Simulation summary

According to HSE06//r2SCAN+rVV10, the removal of one surface atom as YF3(g) on initially bare bixbyite Y2O3(111), after adsorbing 4.6 HF per nm² (1.94 nm² cell) (remark: not checked against measurements; a rebuilt layer, which a real surface needn't reach; an upper bound) has a lowest-energy removal cost among the sites examined, any ligands taken off the surface of 5.99 eV.
According to r2SCAN-D4//ωB97X-D3(BJ), the gas-phase ion-pair formation e⁻ + IrF(CO)2 → IrF(CO)⁻ + CO⁺ + e⁻ (remark: not checked against measurements) has a 0 K thermochemical threshold energy of 13.68 eV.